First-principles data

formula  symmetry  case  theory  remark  result
tetragonal intermetallic Hf₄RhCu  P4/mmm  Rh_Hf⁰ (next to 9 Hf and 4 Rh), relative to the pure elements, supercell of 24 atoms  DFT-PBEsol  -  defect formation energy 0.39 eV
tetragonal zirconium ruthenium silicide (ZrRu₂Si₂)  I4/mmm  -  DFT-PBEsol  without LO-TO splitting  ω_max(Γ) 493 1/cm